Calculated properties

Crystal; Case; Theory; Minimum bond length from adsorbed-species carbon to surface ruthenium [Å]; Largest C-C bond length inside the adsorbate [Å]; Longest Ru-C bond length in the adsorbate [Å]
Ru(PhEt)(chd) adsorbed on Ru(0001) precovered with 7.5 O per nm²; 1.59 nm² cell, PhEt: ethylbenzene, chd: 1,3-cyclohexadiene; rev-vdW-DF2; 2.23; 1.54; 2.32